DFT results

Q: What does r2SCAN ΔSCF on r2SCAN+rVV10 geometries give for a surface O atom (bonded to 3 La, and to Ru of the adsorbate; 0.1 Å above the adsorbate-free surface's top heavy atom) beside intact adsorbed RuO4 on bare hexagonal La2O3(0001) (coverage 0.83 per nm²) (remark: its lab check passed, but had no case like this; a little less sure, as it converged slowly)?
A: The core-level O 1s binding energy (from the vacuum level of the adsorbate-free surface, calibrated to one measured line) is 533.32 eV.